DFT results

Q: What does MACE-MPA-0+D3(BJ) (machine-learned potential) give for Zn2SSe (#160) (pressurized to 3 GPa)?
A: The enthalpy difference with respect to the P3m1 structure is -2.78 meV per atom.